Calculated properties

DFT (r2SCAN) predicts that Sc4Ir3Pd in P4/mmm has a Fermi-level density of states g(E$_F$) in the presence of SOC of 0.41 per eV per atom. DFT (r2SCAN) predicts that monoclinic Ni$_2$Pd$_6$Au in C2/m, no. 12 has a local magnetic moment on Ni of 1.19 μ_B and a local magnetic moment on Au of 0.04 μ_B. DFT (r2SCAN) gives orthorhombic ZrVMo$_{14}$ in Cmmm, no. 65 a Zr 4d partial density of states at the Fermi level per eV per Zr atom of 0.25, a V 3d partial density of states at the Fermi level per eV per V atom of 0.62 and a Mo 4d partial density of states at the Fermi level per eV per Mo atom of 0.44. DFT (r2SCAN) predicts that orthorhombic Ca$_2$Ni$_2$In in Immm, no. 71 has a bare Drude plasma energy of 4.38 eV, a minimum unscreened plasma energy over polarizations of 3.62 eV, an energy of the lowest-lying plasmon of 11.25 eV, a localised surface plasmon Q factor (−ε$_1$/ε$_2$) for 633 nm light of 0.31, a solar-weighted absorptance of an optically thick sample of 39 % and a daylight transmission at 10 nm thickness of 33 %.